| Compound | System | Functional | Remark | Result |
|---|---|---|---|---|
| bare θ-TaN(0001), ending in Ta | surface Ta atom (bonded to H and 3 N; level with the adsorbate-free surface's top heavy atom; one of 2 alike) beside reacted SiMe3(NMe2) (split into C4H12NSi (on Ta), CH2 (on Ta) and H (on Ta)), surface coverage 1.12 nm⁻² | r2SCAN on r2SCAN+rVV10 geometries | the surface is metastable, as it has a lower form; other products may be lower | ground-state q_Bader(Ta) 0.96 e; final-state Bader charge of Ta, including the core-hole charge 0.29 e; range of initial-state Ta 4f7/2 core-level shifts among like atoms (max − min) 0.19 eV |
| excess Ta atom in non-crystalline Hf41Si11N48 | geometry-optimized from the largest cavities, site average | DFT (r2SCAN) | a learned potential made the glass | Bader partial charge of tantalum at the transition state of the lowest-activation-energy hop 1.22 e; Bader volume of Ta at the saddle point of the lowest-barrier hop 16.9 Å³; local moment on the Ta atom at the top of the lowest migration barrier 0 Bohr magnetons; nearest-neighbour distance of Ta at the saddle point of the lowest-barrier hop 2.09 angstrom |
| adsorbate-free Ta(110) | surface Ta atom (bonded to H and 10 Ta, and to C of the adsorbate; level with the adsorbate-free surface's top heavy atom; one of 2 alike) beside intact adsorbed aniline, surface coverage 0.81 nm⁻² | r2SCAN on r2SCAN+rVV10 geometries | - | ground-state q_Bader(Ta) 0.08 e; final-state Bader charge of Ta, including the core-hole charge -0.63 e |
| isolated Ta atom on suspended defect-free single-layer h-BN, strained 6% biaxially in tension | as adsorbed | r2SCAN+rVV10 | - | net atomic charge of Ta from Bader analysis 0.61 e; Hirshfeld magnetic moment of Ta 2.47 Bohr magnetons; total spin moment of the cell 3 Bohr magnetons; r_min(Ta–B) 2.20 angstrom; r_min(Ta–N) 2.39 angstrom |